Calculated properties

MgMn2SnO6 in R3, neutral Sn-on-Mn antisite (site 1 of 2), 40-atom cell | HISS | calculated gap between filled and empty levels 1.677 eV | net spin moment of the cell 29 μB | largest spin moment on one atom 4.308 μB